{"compound": "rutile GeO2", "space_group": "No. 136", "system": "migration of the K interstitial, path: the lowest for long-range travel along one line, charge +1", "method": "HSE06", "remark": "not checked against measurements", "lowest principal component of the activation elastic dipole tensor, transition state minus the orientation average of the ground state (positive if the crystal expands) [eV]": -0.2, "intermediate principal value of the saddle-point elastic dipole tensor relative to the orientation-averaged ground state (positive = expansive) [eV]": 1.9, "largest eigenvalue of ΔPij = Pij(saddle) − ⟨Pij(ground state)⟩ averaged over orientations (positive for lattice expansion) [eV]": 3.6}
{"compound": "BN", "space_group": "F-43m", "system": "Ar migration by the interstitial mechanism, path: the lowest for long-range travel, charge 0", "method": "PBEsol", "remark": "a rival form or path lies close; not checked against measurements", "lowest principal component of the activation elastic dipole tensor, transition state minus the orientation average of the ground state (positive if the crystal expands) [eV]": -25.5, "intermediate principal value of the saddle-point elastic dipole tensor relative to the orientation-averaged ground state (positive = expansive) [eV]": -3.4, "largest eigenvalue of ΔPij = Pij(saddle) − ⟨Pij(ground state)⟩ averaged over orientations (positive for lattice expansion) [eV]": 35.3}